Simulation summary

When a substrate-free HfO2 film 6 cation layers thick, cut parallel to the (100) plane of the monoclinic P21/c crystal (p(2×1) cell, clean slab) is calculated with r2SCAN+rVV10 (remark: not checked against measurements), the surface energy σ (mean of both faces) is 2.2 J/m^2, the ΔE_tot w.r.t. the bulk P21/c phase is 623.0 meV per cation and the absolute vacuum-level difference between the two surfaces is 0.00 eV.